DFT results

Within transition-state theory on optB88-vdW//r2SCAN+rVV10, the reaction O-[C3H9Si]* + MoCp2H2 → O-MoH(C5H5)2* + [C3H9Si]H (MoCp2H2 = bis(cyclopentadienyl)dihydridomolybdenum) at a full inhibitor layer of (dimethylamino)trimethylsilane (bound by SiMe3(NMe2) + H* → SiC3H9* + C2H7N; 2.7 per nm²) on a-Al2O3 (7.2 OH/nm²) (1.11 nm² slab cell, gas phase at 10 Pa) (remark: not checked against measurements; from a constrained structure, not a true saddle; one patch of a glass that a learned potential made; the slab has a lower form; with estimated vibrations) is found to have a Arrhenius activation energy of the reaction from the adsorbed state (250 °C) of 3.38 eV, a log10 of the rate constant of the reaction from the adsorbed state in s⁻¹ (250 °C) of -20.3, a log10 of the reverse rate constant in s⁻¹ (250 °C) of -4.7 and a log10 of the reaction probability per collision (250 °C) of -30.2.

The reaction Mo(MeCp)(CO)2(NO) → O* + C8H7MoNO2* (Mo(MeCp)(CO)2(NO) = dicarbonyl(methylcyclopentadienyl)(nitrosyl)molybdenum) at a full inhibitor layer of bis(dimethylamino)dimethylsilane (bound by SiMe2(NMe2)2 → SiC4H12N* + C2H6N*; 1.1 per nm²) on clean (100) surface of TiN (1.78 nm² slab cell, gas phase at 10 Pa) was studied in transition-state theory on r2SCAN+rVV10 (remark: not checked against measurements; from a constrained structure, not a true saddle; its electronic state is in doubt; the rate leaves out the wait in a deeper state, so may be far too fast; the top may be a constrained point on the way into the layer; with estimated vibrations), where its Arrhenius activation energy of the reaction from the adsorbed state (250 °C) equals 1.08 eV, its log10 of the prefactor of the reaction from the adsorbed state in s⁻¹ (250 °C) equals 13.5, its log10 of the rate constant of the reaction from the adsorbed state in s⁻¹ (250 °C) equals 3.1, its log10 of the reverse rate constant in s⁻¹ (250 °C) equals -11.5 and its log10 of the reaction probability per collision (250 °C) equals -3.0.

Within transition-state theory on r2SCAN+rVV10, the reaction Hf(OiPr)4 → C12H27HfO4* + H* (by C-H scission; Hf(OiPr)4 = tetraisopropoxohafnium) at a full inhibitor layer of butanethiol (bound by BuSH → C4H9S* + ½ H2; 6.1 per nm²), less one molecule per cell, on clean Cu(111) surface (1.48 nm² slab cell, gas phase at 10 Pa) (remark: not checked against measurements; an unconfirmed saddle; with estimated vibrations) is found to have a Arrhenius activation energy of the reaction from the adsorbed state (250 °C) of 1.93 eV, a log10 of the prefactor of the reaction from the adsorbed state in s⁻¹ (250 °C) of 11.9, a log10 of the rate constant of the reaction from the adsorbed state in s⁻¹ (250 °C) of -6.7 and a log10 of the reaction probability per collision (250 °C) of -18.9.

Within transition-state theory on optB88-vdW//r2SCAN+rVV10, the reaction O-H* + HfCp(NMe2)3 → O-Hf(C5H5)(NMe2)2* + HNMe2 (HfCp(NMe2)3 = (cyclopentadienyl)tris(dimethylamido)hafnium) at a full inhibitor layer of aniline (bound by aniline + OH* → C6H6N* + H2O; 4.2 per nm²), less one molecule per cell, on amorphous HfO2 with 6.7 OH per nm² (1.19 nm² cell, gas at 10 Pa) (remark: not checked against measurements; a surface atom is drawn up, over an unknown barrier; an unconfirmed saddle; one patch of a glass that a learned potential made; with estimated vibrations) is found to have a Arrhenius activation energy of the reaction from the adsorbed state (250 °C) of 1.35 eV, a log10 of the rate constant of the reaction from the adsorbed state in s⁻¹ (250 °C) of -2.7, a log10 of the reverse rate constant in s⁻¹ (250 °C) of 12.0 and a log10 of the reaction probability per collision (250 °C) of -12.7.

The reaction SiH4 → SiH3* + H* (opening one of the surface's Si-O bonds) on dried amorphous SiO2, with strained, exposed Si and 1.4 free OH per nm² (1.45 nm² cell, gas at 10 Pa) was studied in transition-state theory on rev-vdW-DF2//r2SCAN+rVV10 (remark: this method missed its lab check on sticking probabilities; one patch of a glass that a learned potential made; the slab has a lower form), where its Arrhenius activation energy of the reaction from the adsorbed state (250 °C) equals 0.40 eV, its log10 of the rate constant of the reaction from the adsorbed state in s⁻¹ (250 °C) equals 7.2, its log10 of the reverse rate constant in s⁻¹ (250 °C) equals -0.9 and its log10 of the forward rate per site in s⁻¹, ignoring the reverse reaction (250 °C) equals -0.3.

Within transition-state theory on rev-vdW-DF2//r2SCAN+rVV10, the reaction EtOH → OEt* + H* (by O-H scission; EtOH = ethanol) on bare W(110) (1.13 nm² cell, gas at 10 Pa) (remark: this method missed its lab check on sticking probabilities) is found to have a Arrhenius activation energy of the reaction from the adsorbed state (250 °C) of 0.16 eV, a log10 of the rate constant of the reaction from the adsorbed state in s⁻¹ (250 °C) of 11.1, a log10 of the reverse rate constant in s⁻¹ (250 °C) of -3.2 and a log10 of the reaction probability per collision (250 °C) of 0.0.

Within transition-state theory on rev-vdW-DF2//r2SCAN+rVV10, the reaction [C5H7O2]* + Mo(C6H6)2 → [C5H7O2]Mo(C6H6)* + C6H6 at a full inhibitor layer of acetylacetone (enol) (bound by Hacac → C5H7O2* + ½ H2; 3.3 per nm²) on clean Mo(110) surface (1.54 nm² slab cell, gas phase at 10 Pa) (remark: not checked against measurements; from a constrained structure, not a true saddle; the true top may be higher; with estimated vibrations) is found to have a Arrhenius activation energy of the reaction from the adsorbed state (250 °C) of 1.39 eV and a log10 of the rate constant of the reaction from the adsorbed state in s⁻¹ (250 °C) of -1.6.

Within transition-state theory on optB88-vdW//r2SCAN+rVV10, the reaction N-H* + HfCl4 → N-HfCl3* + HCl at a full inhibitor layer of methanesulfonic acid (bound by MeSO3H + NH2* → CH3SO3* + NH3; 3.4 per nm²), less one molecule per cell, on amorphous Si3N4 film surface with NH2 and NH site densities of 4.3 and 4.3 nm⁻², respectively (1.16 nm² slab cell, gas phase at 10 Pa) (remark: not checked against measurements; an unconfirmed saddle; its edge-sharing tetrahedra may be unusually reactive; one patch of a glass that a learned potential made; the slab has a lower form; with estimated vibrations) is found to have a Arrhenius activation energy of the reaction from the adsorbed state (250 °C) of 1.23 eV, a log10 of the rate constant of the reaction from the adsorbed state in s⁻¹ (250 °C) of 1.2, a log10 of the reverse rate constant in s⁻¹ (250 °C) of 8.3 and a log10 of the reaction probability per collision (250 °C) of -4.6.